When orthorhombic La$_{4}$Pt$_{2}$Au (space group Fdd2) is calculated with r2SCAN, from the Fermi surface, the mean free-carrier plasma frequency ω$_{pl}$ is 1.66 eV.
We ran r2SCAN, from the Fermi surface on D024 TiNi$_{3}$ and found that its mean free-carrier plasma frequency ω$_{pl}$ is 1.99 eV.